Simulation summary

Within r2SCAN, PdCoFe4 (Pm) (remark: doubtful: it includes the strain energy of another functional's geometry) is found to have a formation energy of -0.02 eV/atom.
Within RPBE, PtCo2RuSi8 (P4/mmm) is found to have a formation energy of -0.34 eV/atom.
Within WC, BiO2 (P42/mnm) (started as rutile) (remark: doubtful: it includes the strain energy of another functional's geometry) is found to have a formation energy of -1.00 eV/atom.
ordered Ta0.4Nb0.6P (R-3m) was studied in PBEsol, where its formation energy equals -0.61 eV/atom.
Within PBE, a free-standing 2D crystal of ReTiS2Se2 (remark: doubtful: it includes the strain energy of another functional's geometry) is found to have a formation energy of -0.77 eV/atom.
ZnSiN2 (R3m) was studied in LDA (remark: doubtful: it includes the strain energy of another functional's geometry), where its formation energy equals -0.82 eV/atom.
Within r2SCAN, ZrMoN2 (R-3m) (remark: doubtful: it includes the strain energy of another functional's geometry) is found to have a formation energy of -1.10 eV/atom.
Within MACE-MPA-0 (machine-learned potential), Ni2IrFe (Fm-3m) is found to have a formation energy of 0.12 eV/atom.
Within PW91, Zn4TeSeS2 (Cm) (remark: doubtful: it includes the strain energy of another functional's geometry) is found to have a formation energy of -0.67 eV/atom.
CuNb (P-6m2) was studied in BLYP, where its formation energy equals 0.22 eV/atom.
Within r2SCAN+rVV10, HfGeSiO6 (P2) (remark: doubtful: it includes the strain energy of another functional's geometry) is found to have a formation energy of -2.78 eV/atom.
Within WC, HgS (P63mc) (started as P63mc (form 2)) (remark: doubtful: it includes the strain energy of another functional's geometry) is found to have a formation energy of -0.20 eV/atom. Experimentally, HgS (P3121) has a formation enthalpy of -58.2 kJ/mol (298 K, red form).
HfSeTe (P-6m2) was studied in PBE+D3(BJ), where its formation energy equals -0.90 eV/atom.
Within PBEsol, HfMoCN (R3m) is found to have a formation energy of -0.89 eV/atom.
In2Ca2O5 (I4/mmm) was studied in PBE (remark: doubtful: it includes the strain energy of another functional's geometry), where its formation energy equals -1.69 eV/atom.
Hg3Zn3S3TeSe2 (P31m) was studied in PBEsol, where its formation energy equals -0.40 eV/atom.
Within LDA, Sn3S4Se2 (P-3m1) (remark: doubtful: it includes the strain energy of another functional's geometry) is found to have a formation energy of -0.43 eV/atom.
CrReCo2P2 (Pmn21) was studied in LDA (remark: doubtful: it includes the strain energy of another functional's geometry), where its formation energy equals -0.54 eV/atom.
Within PET-OMAD-S (machine-learned potential), a free-standing 2D crystal of ZrWNbS6 is found to have a formation energy of -1.09 eV/atom.
Within MACE-MPA-0 (machine-learned potential), SnPN3 (Amm2) is found to have a formation energy of -0.08 eV/atom.
AlGaSc2S6 (R3) was studied in LDA, where its formation energy equals -1.51 eV/atom.
ordered SnS1.5Se0.5 (P3m1) was studied in PET-OMat-S+D3(BJ) (machine-learned potential), where its formation energy equals -0.49 eV/atom.
CoNb4Si (P4/mcc) was studied in PBEsol, where its formation energy equals -0.39 eV/atom.
Al2LuScO6 (P-3m1) was studied in PBEsol, where its formation energy equals -3.41 eV/atom.
Ni3PdCo3 (R3) was studied in PBEsol, where its formation energy equals 0.04 eV/atom.
Within r2SCAN, ordered Hf0.75Ti0.25O2 (I-42m) (remark: doubtful: it includes the strain energy of another functional's geometry) is found to have a formation energy of -3.74 eV/atom.
Within r2SCAN, Ca4GeBr4 (P-43m) (remark: doubtful: it includes the strain energy of another functional's geometry) is found to have a formation energy of -1.60 eV/atom.
Sn2Cu4SiGeO12 (R3) was studied in PBE, where its formation energy equals -1.18 eV/atom.
InLiCs2I6 (P4/mmm) was studied in MACE-MPA-0 (machine-learned potential), where its formation energy equals -1.18 eV/atom.
brookite TiO2 (Pbca) was studied in PBE, where its formation energy equals -3.01 eV/atom. Experimentally, TiO2 (Pbca) has a formation enthalpy of -941.8 kJ/mol (brookite, 298 K).
TiZr2N (P63/mmc) was studied in PBE (remark: doubtful: it includes the strain energy of another functional's geometry), where its formation energy equals -0.82 eV/atom.
Within PBEsol, NbBiLi2O6 (R-3) is found to have a formation energy of -1.92 eV/atom.